Computed values

When GeAl2ZrO6 [P-3m1] is calculated with TM, the calculated band gap Eg is 0.00 eV.

We ran HSE12s on CaPdF6 [Fm-3m] (keeping the SrPdF6 lattice) and found that its calculated band gap Eg is 4.99 eV.